Task: estimate the PBEsol ΔSCF on r2SCAN+rVV10 geometries result for an N atom (in a molecule with no bond to the surface; bonded to 2 H and C; accepting an H bond from O) of intact adsorbed aniline on am-SiO2 with a surface OH concentration of 4.1 per nm² (adsorbed at a surface density of 0.69 × 10¹⁴ per cm²) (remark: its lab check passed, but had no case like this; one small patch, and a learned potential made the glass; the surface is metastable, as it has a lower form).
Answer: binding energy Eb of the nitrogen 1s level with respect to the vacuum level of the surface without adsorbates (calibrated to one measured line) 405.28 eV